Calculated properties

| Compound | Symmetry | Theory | Result |
|---|---|---|---|
| CeTaN2S | P4mm, tetragonal | r²SCAN | Ta–N nearest-neighbor distance 2.04 Å; Ta–S nearest-neighbor distance 2.37 Å; Ce–N nearest-neighbor distance 2.39 Å |
| TaCoNi2 | P4/mmm, tetragonal | r²SCAN | minimum Ni–Ni interatomic distance 2.52 Å; Ta–Co nearest-neighbor distance 2.52 Å |
| TaNi9Sb2 | P4/mmm | r²SCAN | minimum Ni–Ni interatomic distance 2.55 Å; Ta–Ni nearest-neighbor distance 2.55 Å; Ni–Sb nearest-neighbor distance 2.59 Å |
| La4RuCu3 | P4/mmm | r²SCAN | La–Ru nearest-neighbor distance 3.08 Å; La–Cu nearest-neighbor distance 3.10 Å |
| TaCuGa | Amm2, orthorhombic | r²SCAN | minimum Cu–Cu interatomic distance 2.37 Å; Cu–Ga nearest-neighbor distance 2.41 Å; Ta–Cu nearest-neighbor distance 2.84 Å; Ta–Ga nearest-neighbor distance 2.84 Å |
| Ba6AgSi2 | Immm, orthorhombic | r²SCAN | minimum Si–Si interatomic distance 2.44 Å; Ba–Si nearest-neighbor distance 3.30 Å; Ba–Ag nearest-neighbor distance 3.39 Å |
| Ca8Mn5Ti3O24 | P4/mmm | r²SCAN+U | Mn–O nearest-neighbor distance 1.85 Å; Ti–O nearest-neighbor distance 1.88 Å; Ca–O nearest-neighbor distance 2.63 Å |
| BiGa2O2(AsO4) | C2/c, monoclinic | r²SCAN | As–O nearest-neighbor distance 1.80 Å; Ga–O nearest-neighbor distance 1.81 Å; Bi–O nearest-neighbor distance 2.24 Å |
| Na4LiCe3O8 | R-3m, rhombohedral | r²SCAN+U | Ce–O nearest-neighbor distance 2.28 Å; Li–O nearest-neighbor distance 2.41 Å; Na–O nearest-neighbor distance 2.46 Å |
| LiScUSe4 | Imma, orthorhombic | r²SCAN+rVV10 | Li–Se nearest-neighbor distance 2.59 Å; Sc–Se nearest-neighbor distance 2.72 Å; U–Se nearest-neighbor distance 2.82 Å |
| Cs4RbCl5 | I4/mmm, tetragonal | r²SCAN+rVV10 | Rb–Cl nearest-neighbor distance 3.30 Å; Cs–Cl nearest-neighbor distance 3.39 Å |
| La4InCl5 | C2/m, monoclinic | r²SCAN+rVV10 | La–Cl nearest-neighbor distance 2.88 Å; La–In nearest-neighbor distance 3.11 Å |
| TiNi4Cu | F-43m, cubic | r²SCAN | minimum Ni–Ni interatomic distance 2.30 Å; Ni–Cu nearest-neighbor distance 2.71 Å; Ti–Ni nearest-neighbor distance 2.71 Å |
| RbTlCuI3 | Cmcm, orthorhombic | r²SCAN+rVV10 | Cu–I nearest-neighbor distance 2.61 Å; Tl–I nearest-neighbor distance 3.39 Å; Rb–I nearest-neighbor distance 3.61 Å |
| Cs3Y2USe6 | C2/m | r²SCAN+rVV10 | Y–Se nearest-neighbor distance 2.90 Å; U–Se nearest-neighbor distance 2.96 Å; Cs–Se nearest-neighbor distance 3.54 Å |
| RuV3S6 | P6322 | r²SCAN | Ru–S nearest-neighbor distance 2.36 Å; V–S nearest-neighbor distance 2.36 Å |